First-principles data

PET-OMat-S+D3(BJ) (machine-learned potential) gives neutral interstitial Sn in CdK2Sn [No. 63] (pure-element reservoirs, 32-atom supercell) a formation energy E_f of 0.88 eV.
r2SCAN+SOC gives a neutral interstitial C atom in TaV2W3 [No. 123] (pure-element reservoirs, 24-atom supercell) a formation energy E_f of -0.46 eV.
HSE06 hybrid DFT predicts that a neutral vacant Ga site in GaIr2Mg2 [No. 127] (pure-element reservoirs, 40-atom supercell) (remark: doubtful: it includes the strain energy of another functional's geometry) has a formation energy E_f of 4.33 eV.
HSE06 hybrid DFT gives neutral La on the Rh site in La4Rh [No. 141] (30-atom simulation cell, Rh-rich chemical potentials) (remark: doubtful: it includes the strain energy of another functional's geometry) a formation energy E_f of 4.32 eV.
DFT-LDA predicts that a neutral vacant Cu site (3-fold site) in Cu2MnO6Te [No. 146] (pure-element reservoirs, 40-atom supercell) (remark: doubtful: it includes the strain energy of another functional's geometry) has a formation energy E_f of 0.55 eV.
r2SCAN meta-GGA predicts that a neutral vacant Fe site (site 3 of 6) in CoFe14Si [No. 65] (pure-element reservoirs, 32-atom supercell) has a formation energy E_f of 2.32 eV.
HSE06 hybrid DFT predicts that a neutral vacant Ca site in AgCaLaMg [No. 99] (pure-element reservoirs, 32-atom supercell) (remark: doubtful: it includes the strain energy of another functional's geometry) has a formation energy E_f of 1.08 eV.
BEEF-vdW predicts that a neutral vacant Rb site (site 2 of 2) in BiLi4Rb2Sb [No. 25] (pure-element reservoirs, 32-atom supercell) (remark: doubtful: it includes the strain energy of another functional's geometry) has a formation energy E_f of 1.46 eV.
optB86b-vdW predicts that neutral Mg on the Zn site in ordered Mg0.5Zn0.5S [No. 122] (pure-element reservoirs, 32-atom supercell) (remark: doubtful: it includes the strain energy of another functional's geometry) has a formation energy E_f of -1.31 eV.
r2SCAN+D3(BJ) predicts that a neutral Te vacancy (next to 2 Ga) in BiSb2GaTe6 [P1] (30-atom cell, from the pure elements) has a formation energy E_f of 1.15 eV.
r2SCAN meta-GGA gives neutral interstitial O in Cd3O12Sn3W [No. 146] (pure-element reservoirs, 38-atom supercell) a formation energy E_f of 1.00 eV.
PET-OMat-S (machine-learned potential) gives a neutral vacant Ir site in Al3IrNiRh [No. 156] (pure-element reservoirs, 36-atom supercell) a formation energy E_f of 1.68 eV.
HSE06 hybrid DFT predicts that neutral Pd on the Ag site (6-fold site) in Ag7Ba3Pd2 [No. 12] (pure-element reservoirs, 36-atom supercell) (remark: doubtful: it includes the strain energy of another functional's geometry) has a formation energy E_f of -1.12 eV.
GGA-PBEsol predicts that a neutral vacant Co site in Al5CoHf [No. 123] (pure-element reservoirs, 28-atom supercell) has a formation energy E_f of 2.29 eV.
GGA-PBEsol gives neutral P on the Ga site (site 1 of 4) in ordered Ga0.5Al0.5P [No. 5] (pure-element reservoirs, 32-atom supercell) a formation energy E_f of 2.51 eV.
DFT-LDA gives neutral Hg on the Mg site in ordered Mg0.25Cd0.5Hg0.25Te [No. 121] (pure-element reservoirs, 40-atom supercell) (remark: doubtful: it includes the strain energy of another functional's geometry) a formation energy E_f of 1.31 eV.